r2SCAN with spin–orbit coupling gives L21 Pd2MnAl a mL(Pd) with spins along the a direction of 0.012 Bohr magnetons and a mL(Mn) with spins along the a direction of 0.006 Bohr magnetons.